Within optB86b-vdW, Cu<sub>4</sub>PdAg<sub>3</sub>Hf<sub>4</sub> (space group #107) (remark: doubtful: it includes the strain energy of another functional's geometry) is found to have an enthalpy of mixing ΔH<sub>mix</sub> from the P4/mmm end members HfPdCu and HfAgCu of -6.851 meV per atom.